Calculated properties

compound  space group  functional  result
Bi-IV  Cmce  r2SCAN+rVV10  reflectance at 450 nm 73 %; reflectance at 550 nm 75 %; reflectance at 633 nm 76 %; reflectance at 650 nm 76 %
MgZn2O3  P-3m1  r²SCAN  rigidity modulus 86.2 GPa; Young's modulus (Y) 224 GPa; ν 0.30; density 5.87 g/cm³; bulk modulus 184 GPa; universal anisotropy 0.58
Tb3NiSi2  Pnma  r²SCAN  rigidity modulus 49.1 GPa; Young's modulus (Y) 123 GPa; ν 0.25; density 7.46 g/cm³; bulk modulus 81.8 GPa; universal anisotropy 0.42
tetragonal MgIn4  I4/m  r²SCAN  mean Bader atomic volume of magnesium 9.0 Å^3; mean Bader atomic volume of indium 28.8 Å^3
PtCu2Zn  I-4m2  r²SCAN  electronic density of states at the Fermi level N(EF) 0.25 per eV per atom
Zr3NiBi  P21/m  r²SCAN  Bi quadrupolar coupling magnitude 87.5 MHz; highest ν_NQR(Bi) 14.5 MHz
monoclinic In4AlS6  Cc  r2SCAN+rVV10  mean Bader atomic volume of indium 21.4 Å^3; mean Bader atomic volume of aluminum 5.1 Å^3; mean Bader atomic volume of sulfur 31.3 Å^3
La2Ni3Al5  Ibam  r²SCAN  zz component of the La electric-field-gradient tensor in its principal axis system -3.68 ×10²¹ V/m²; La-site field-gradient asymmetry parameter 0.44; La quadrupolar coupling magnitude 18.3 MHz; highest ν_NQR(La) 3.85 MHz